First-principles data

[hybrid DFT (HSE06)] Cd2 S1 Se1 in P3m1, trigonal: calculated band-gap energy = 1.71 eV
[SevenNet-0 (machine-learned potential)] Ba2 In1 O6 Ru1 in Fm-3m, cubic, +1% (111) biaxial strain (remark: not the ground state): strain energy = 2.058 meV/atom, average in-plane normal stress (+ tensile, − compressive) = 2.267 GPa
[DFT-PBEsol] Ir3 Pb1 Sn2 in R32, rhombohedral: softest optical mode frequency at q = 0 (negative if unstable) = 52.43 cm⁻¹
[hybrid DFT (HSE06)] BeCdSn2SbAs3 in Cm, -3.6% biaxial strain in the (001) plane (remark: doubtful: the gap is so narrow that the bands may be crossed or inverted): calculated band-gap energy = 0.12 eV
[DFT-PBEsol] Cu2 In1 Mg1 in P4/mmm, tetragonal: D(E) averaged from about 0.2 eV below to about 0.2 eV above EF = 0.277 states/eV per atom, avg. Fermi velocity vF = 10.24 10⁵ m/s, Voigt–Reuss–Hill shear modulus = 33.55 GPa, Hill Young's modulus EH = 89.60 GPa, single-crystal elastic constant C11 = 163.1 GPa, single-crystal elastic constant C12 = 26.89 GPa
[PET-OMat-S (machine-learned potential)] Al2 In1 P2 Sb1 in I-4m2, tetragonal: bulk modulus K = 61 GPa
[DFT (r2SCAN)] Cs5 F1 H4 in R-3m, rhombohedral: crystal density = 3.672 g/cc, average nearest-neighbour interatomic distance = 3.133 Å, a-axis lattice constant = 4.439 Å, length of lattice vector c = 54.67 Å, average of the 6 shortest interatomic distances from the Cs site = 3.145 Å
[DFT-PBEsol] Ca1 In2 O4 in Cmcm, orthorhombic: static dielectric constant = 21.8
[DFT-PBEsol] Heusler FeCo2Ge in Fm-3m, cubic, +1.6% strain along [111], no Poisson relaxation: D(E) averaged from about 0.2 eV below to about 0.2 eV above EF = 1.149 states/eV per atom, avg. Fermi velocity vF = 2.117 10⁵ m/s, spin polarization P close to the Fermi level = -66.96 %, highest spin magnetic moment among all atomic sites = 2.822 μB, strain energy = 3.039 meV/atom, axial stress under uniaxial loading (tensile positive) = 5.540 GPa
[DFT-PBEsol] Ga5 In2 N7 in R3m, rhombohedral (remark: doubtful: the gap is so narrow that the bands may be inverted): average electron effective mass = 0.07 m₀
[DFT (r2SCAN)] Br4 I2 K2 Te1 in C2/m, monoclinic: hole eff. mass (directional harmonic avg.) = 1.260 m₀
[DFT (r2SCAN)] Au4 Mn1 Ti1 in C2/m, monoclinic: crystal density = 14.60 g/cc, average nearest-neighbour interatomic distance = 2.785 Å, a-axis lattice constant = 9.273 Å, b = 3.394 Å, length of lattice vector c = 6.923 Å, ∠(a, c) of the conventional cell = 111.6 deg
[DFT (r2SCAN)] HgAl4As4Se in R3m, on the lattice of HgGa4As4Se (remark: without LO-TO splitting): highest optical phonon frequency at Γ = 395 cm⁻¹
[GFN1-xTB (tight binding)] Si3 Sn1 in Cmcm, orthorhombic, -2% (001) biaxial strain: volume = 23.3 Å³/atom
[OFR2] Br4 Cr1 Rb2 in I4/mmm, tetragonal, in the Rb2CrCl4 lattice: magnetic moment = 0.57 μ_B/atom
[HISS] As1 Ba1 Pt2 in I-42d, tetragonal, -3% strain along [110], no Poisson relaxation: calculated band-gap energy = 0.00 eV
[DFT-PBEsol] Mg1 Na1 P1 in P4/nmm, tetragonal: volume = 21.1 Å³/atom
[hybrid DFT (HSE06)] MgYAu2Hg2 in P-3m1, on the lattice of MgYAu2Zn2: D(E) averaged from about 0.2 eV below to about 0.2 eV above EF = 0.362 states/eV per atom
[PBEsol+SOC] Al1 H8 In1 Na2 in Amm2, orthorhombic (remark: doubtful: it includes the strain energy of another functional's geometry): mixing energy relative to NaInH4 and NaAlH4 in the Cmcm structure = 1.952 meV/atom
[DFT (r2SCAN)] Ge1 Ni2 in P6_3/mmc, hexagonal, -1% (0001) biaxial strain: volume = 11.4 Å³/atom
[hybrid DFT (HSE06)] Ni3 Pd1 in Fmmm, orthorhombic: highest spin magnetic moment among all atomic sites = 1.096 μB
[DFT (r2SCAN)] C1 N1 Nb1 Ti1 in R3m, rhombohedral, at 7.5 gigapascals: a-axis lattice constant = 3.056 Å, length of lattice vector c = 15.10 Å, crystal density = 6.802 g/cc, average nearest-neighbour interatomic distance = 2.142 Å, average of the 6 shortest interatomic distances from the Nb site = 2.196 Å
[PET-MAD-S 1.6 (machine-learned potential)] Si2Te3S in C2: bulk modulus K = 22 GPa
[TASK] Hg2 Mg1 S4 Sn1 in I-42m, tetragonal: average electron effective mass = 0.44 m₀